Calculated properties

Within MN15, a zinc-on-gallium substitution (site 2 of 4) in Al4As5Ga4Sb3 (P3m1, No. 156) (1 of 12 replaced) is found to have a calculated widest gap near the Fermi level of 1.175 eV and a calculated gap between filled and empty levels of 0.000 eV.
Cd2PbSe3 (010) (C2/c, No. 15) (12.3 Å thick layer) was studied in DFT-LDA, where its ionization potential equals 4.92 eV.
Within AM05, a neutral magnesium-on-selenium antisite defect in a sheet of CaMgP2Se6 (30 atoms/cell) is found to have a calculated widest gap near the Fermi level of 1.200 eV and a calculated gap between filled and empty levels of 1.200 eV.
Within r2SCAN meta-GGA, In4NbO16Ta3 (C2, No. 5) (remark: doubtful) is found to have a hole mass (harmonic mean over directions) of 3.242 m_e.
Hf3Mn4Ta (110) (P4/mmm, No. 123) (4.4 Å thick layer) was studied in DFT (PBEsol), where its mean distance to the nearest neighbour equals 2.498 Å, its distance between the film's outermost nuclei equals 2.385 Å and its shortest distance between two atoms equals 2.417 Å.
Au8Ge (110) (I4/mmm, No. 139) (18.5 Å thick layer) was studied in DFT (PBEsol), where its work function equals 5.06 eV.
In2La2NiPt3 (11-20) (P3m1, No. 156) (9.1 Å thick layer) was studied in r2SCAN meta-GGA, where its density of states within about 0.2 eV of the Fermi level equals 0.501 states/eV per atom.
Within HSE06 hybrid DFT, AsCsK2O4 (100) (I-42m, No. 121) (12.7 Å thick layer) is found to have an ionization potential of 6.08 eV.
IrO4Ti (I4_1md, No. 109) was studied in MACE-MPA-0 (machine-learned potential), where its shear modulus (Hill average) equals 64.92 GPa, its Young's modulus (Hill average) equals 177.0 GPa, its elastic constant C11 equals 392.6 GPa, its elastic constant C12 equals 86.94 GPa, its elastic constant C13 equals 168.8 GPa and its elastic constant C33 equals 310.8 GPa.
Within r2SCAN+rVV10, a two-dimensional structure of MnO8Pt3 (R-3m, No. 166) (1-layer) (remark: not the ground state) is found to have a cleavage energy of 0.41 J/m².
Within r2SCAN+D3(BJ), a tantalum-on-zirconium substitution (site 2 of 2) in MoS8WZr2 (Pm, No. 6) (1 of 8 replaced) is found to have a substitution energy of 0.59 eV.
Co2GaGe2 (0001) (P-3m1, No. 164) (14.1 Å thick layer) was studied in r2SCAN meta-GGA, where its surface energy equals 1.17 J/m².